Calculations on trigonal ordered Sn₀.₂Si₀.₈C in P3m1 with GGA-PBE yield a direction-averaged hole mass mh (harmonic mean) of 0.600 mₑ.
With GGA-PBE, we obtain for rhombohedral Ga₂O₆Zn₃ in R3m a direction-averaged hole mass mh (harmonic mean) of 0.909 mₑ, a GH of 46.54 GPa, a modulus of elasticity (Hill average) of 126.6 GPa, an elastic stiffness constant C11 of 216.6 GPa and an elastic stiffness constant C12 of 139.5 GPa.